DFT results

PBE0 run on wolframite-type FeVO4, neutral point defect v_Fe, supercell of 24 atoms (remark: not the ground state; doubtful: the cell isn't fully relaxed) finished: computed max. energy gap near EF = 2.667 eV, computed energy gap between occupied and unoccupied states = 2.667 eV, cell spin magnetic moment = 12 μB, maximum site-projected spin moment = 4.108 μB; vs expt.: undoped FeVO4 (phase I, P-1): band gap 2.1 eV
SevenNet-l3i5 (machine-learned potential) run on tetragonal AgCu2(110) surface [I4/mmm], film 5.7 angstroms in thickness finished: surface formation energy = 1.10 J m⁻²
r2SCAN run on rhombohedral MnFe2Ni [R-3m] (remark: doubtful) finished: softest optical mode frequency at q = 0 (negative if unstable) = 98.42 cm⁻¹
PBEsol+DMFT run on triclinic LiMnPO5 [P-1], point defect Ge_P, 1/4 substitution finished: maximum dynamically screened moment of a d shell in the paramagnetic state = 2.849 μB, maximum instantaneous local moment of a d shell = 3.072 μB
HSE06 run on delta′-Ti2N [I41/amd], Si substituting for Ti, 2.78% Si finished: near-Fermi-level density of states (DOS, window half-width ≈ 0.4 eV) = 0.312 states/eV per atom
r2SCAN run on tetragonal CsRbBr2F2(100) surface [I4mm], film 4.2 angstroms in thickness finished: E_vac − E_CBM = 2.42 eV
PBEsol run on orthorhombic ZrSb [Cmcm], neutral point defect V_Sb (9-fold site), antimony-rich, 36 atoms/cell finished: E_f = 3.24 eV
PBEsol run on tetragonal Ga3Al3N4P2 [P-4m2], point defect Se_P, 1/8 substitution finished: substitution energy = 0.55 eV
PET-MAD-S 1.6 (machine-learned potential) run on NiAl2 [I4/mmm], (100) surface, 8.0 Å film finished: surface formation energy = 1.72 J m⁻²
HSE06 run on Mg2SiO4 [Cmc21], Ti substituting for Si, 1 in 10 finished: cell length a = 2.774 Å, b = 9.416 Å, cell length c = 9.400 Å, average nearest-neighbor distance at the 6-coordinate dopant site = 1.951 Å, relative variation of the volume per atom = 1.482 %
PBEsol run on tetragonal Co2PdSi2 [P4/mbm], point defect Ge_Si, 1/12 substitution finished: near-Fermi-level density of states (DOS, window half-width ≈ 0.4 eV) = 0.551 states/eV per atom
PBEsol run on MgRh2Si [Fm-3m] (remark: doubtful) finished: near-Fermi-level density of states (DOS, window half-width ≈ 0.4 eV) = 0.358 states/eV per atom
HSE06 run on monoclinic YTiSi2O7 [C2], neutral point defect V_Si, supercell of 33 atoms finished: computed max. energy gap near EF = 3.037 eV, computed energy gap between occupied and unoccupied states = 2.221 eV, cell spin magnetic moment = 1 μB, maximum site-projected spin moment = 0.698 μB
HSE06 run on trigonal Y3ZnGa3Ge2 [P31m], neutral point defect V_Y, supercell of 27 atoms finished: near-Fermi-level density of states (DOS, window half-width ≈ 0.4 eV) = 0.295 states/eV per atom
HSE06 run on monoclinic BaSr4Ca8(010) surface [C2/m], film 8.5 angstroms in thickness finished: computed band gap = 0.00 eV
r2SCAN run on CoRu3Ni3 [Imm2] finished: heat of formation = 0.14 eV/atom
HSE06 run on Ti2MoFe [P4/mmm], (110) surface, 8.5 Å film finished: near-Fermi-level density of states (DOS, window half-width ≈ 0.2 eV) = 0.832 states/eV per atom
HSE06 run on Sr3Al2O6 [I4/mmm], (101) surface, 11.0 Å film finished: computed band gap = 3.67 eV; vs expt.: bulk Sr3Al2O6 (Pa-3): band gap 6.3 eV
MS0 run on Hf3Zr2CN4 [C2/m], neutral N interstitial, 30-atom cell, from the pure elements (remark: doubtful: it includes the strain energy of another functional's geometry) finished: E_f = 3.26 eV
SOGGA11 run on Mn3Fe3Ge2 [P-6m2], In substituting for Ge (site 1 of 2), 1 in 6 finished: near-Fermi-level density of states (DOS, window half-width ≈ 0.4 eV) = 1.202 states/eV per atom, spin polarization P close to the Fermi level = -0.56 %, cell spin magnetic moment = 37.52 μB, maximum site-projected spin moment = 2.236 μB
PBEsol run on tetragonal PtAu8 [I4/mmm] finished: softest optical mode frequency at q = 0 (negative if unstable) = 73.46 cm⁻¹
HSE06 run on orthorhombic SiSn(010) surface [Pnnm], slab thickness 12.7 Å, H-passivated finished: valence band maximum below the vacuum level = 4.75 eV
r2SCAN run on LiAuC2 [P-6m2], Cd substituting for Au, 1 in 12 finished: substitution energy = 0.53 eV
r2SCAN+SOC run on tetragonal Ca5ZnIn4(110) surface [P4/mmm], film 5.3 angstroms in thickness (remark: doubtful: the cells may differ in a second way, such as a distortion that only some of them made, so their differences needn't come from the stated change) finished: near-Fermi-level density of states (DOS, window half-width ≈ 0.2 eV) = 0.589 states/eV per atom